Calculated properties

| Crystal | System | Method | Remark | Result |
|---|---|---|---|---|
| gas-phase reaction TaF5(OH2) → TaF5 + H2O | - | a collision-limit estimate on CCSD(T)//PBE0-D3(BJ) | not checked against measurements | log10 of the upper limit to the high-pressure-limit rate constant (s⁻¹) at 200 °C 6.8; log10 of the upper limit to the high-pressure-limit rate constant (s⁻¹) at 300 °C 8.4; log10 of the upper limit to the high-pressure-limit rate constant (s⁻¹) at 400 °C 9.6 |
| gas-phase reaction Mg(SiMe3)2 → Mg(SiMe3) + SiMe3 | - | a collision-limit estimate on ωB97M(2)//PBE0-D3(BJ) | not checked against measurements | log10 of the upper limit to the high-pressure-limit rate constant (s⁻¹) at 200 °C -5.9; log10 of the upper limit to the high-pressure-limit rate constant (s⁻¹) at 300 °C -1.6; log10 of the upper limit to the high-pressure-limit rate constant (s⁻¹) at 400 °C 1.5 |
| gas-phase reaction Si(SiH3)(NMe2)3 → Si(NMe2)3 + SiH3 | - | a collision-limit estimate on r2SCAN-D4//PBE0-D3(BJ) | not checked against measurements | log10 of the upper limit to the high-pressure-limit rate constant (s⁻¹) at 200 °C -13.8; log10 of the upper limit to the high-pressure-limit rate constant (s⁻¹) at 300 °C -8.2; log10 of the upper limit to the high-pressure-limit rate constant (s⁻¹) at 400 °C -4.2 |
| gas-phase reaction SbCl2(NiPr2) → SbCl2 + NiPr2 | - | a collision-limit estimate on r2SCAN-D4//PBE0-D3(BJ) | not checked against measurements | log10 of the upper limit to the high-pressure-limit rate constant (s⁻¹) at 200 °C -3.0; log10 of the upper limit to the high-pressure-limit rate constant (s⁻¹) at 300 °C 1.0; log10 of the upper limit to the high-pressure-limit rate constant (s⁻¹) at 400 °C 3.9 |
| gas-phase reaction BMe2(NSi2H6) → BMe2 + NSi2H6 | NSi2H6: disilylamido | a collision-limit estimate on PBE0-D3(BJ) | not checked against measurements | log10 of the upper limit to the high-pressure-limit rate constant (s⁻¹) at 200 °C -39.5; log10 of the upper limit to the high-pressure-limit rate constant (s⁻¹) at 300 °C -29.1; log10 of the upper limit to the high-pressure-limit rate constant (s⁻¹) at 400 °C -21.7 |
| gas-phase reaction Mg(tBu)Cl → MgCl + tBu | - | a collision-limit estimate on r2SCAN-D4//PBE0-D3(BJ) | not checked against measurements | log10 of the upper limit to the high-pressure-limit rate constant (s⁻¹) at 200 °C 0.6; log10 of the upper limit to the high-pressure-limit rate constant (s⁻¹) at 300 °C 3.8; log10 of the upper limit to the high-pressure-limit rate constant (s⁻¹) at 400 °C 6.1 |
| gas-phase reaction MoO3 → MoO2 + O | - | a collision-limit estimate on ωB97M(2)//PBE0-D3(BJ) | not checked against measurements | log10 of the upper limit to the high-pressure-limit rate constant (s⁻¹) at 200 °C -46.7; log10 of the upper limit to the high-pressure-limit rate constant (s⁻¹) at 300 °C -35.5; log10 of the upper limit to the high-pressure-limit rate constant (s⁻¹) at 400 °C -27.5 |
| gas-phase reaction [AlCl2(OEt)]2 → 2 AlCl2(OEt) | - | a collision-limit estimate on CCSD(T)//PBE0-D3(BJ) | not checked against measurements | log10 of the upper limit to the high-pressure-limit rate constant (s⁻¹) at 200 °C -11.6; log10 of the upper limit to the high-pressure-limit rate constant (s⁻¹) at 300 °C -5.9; log10 of the upper limit to the high-pressure-limit rate constant (s⁻¹) at 400 °C -1.8 |
| gas-phase reaction BMe2(StBu) → BMe2 + StBu | - | a collision-limit estimate on CCSD(T)//PBE0-D3(BJ) | not checked against measurements | log10 of the upper limit to the high-pressure-limit rate constant (s⁻¹) at 200 °C -28.5; log10 of the upper limit to the high-pressure-limit rate constant (s⁻¹) at 300 °C -20.1; log10 of the upper limit to the high-pressure-limit rate constant (s⁻¹) at 400 °C -14.2 |
| the gas-phase reaction LaCl3(NH3) → LaCl3 + NH3 | - | a collision-limit estimate on CCSD(T)//PBE0-D3(BJ) | not checked against measurements | log10 of the upper limit to the high-pressure-limit rate constant (s⁻¹) at 200 °C 4.1; log10 of the upper limit to the high-pressure-limit rate constant (s⁻¹) at 300 °C 6.4; log10 of the upper limit to the high-pressure-limit rate constant (s⁻¹) at 400 °C 8.0 |
| gas-phase reaction ZrI → Zr + I | - | a collision-limit estimate on PBE0-D3(BJ) | not checked against measurements; spin-orbit coupling is treated only roughly; a ground state's spin is unsure | log10 of the upper limit to the high-pressure-limit rate constant (s⁻¹) at 200 °C -24.1; log10 of the upper limit to the high-pressure-limit rate constant (s⁻¹) at 300 °C -17.4; log10 of the upper limit to the high-pressure-limit rate constant (s⁻¹) at 400 °C -12.7 |
| gas-phase reaction Co2(CO)8 → 2 Co(CO)4 | - | a collision-limit estimate on PBE0-D3(BJ) | not checked against measurements; the dimer is a loose pair | log10 of the upper limit to the high-pressure-limit rate constant (s⁻¹) at 200 °C 11.7 |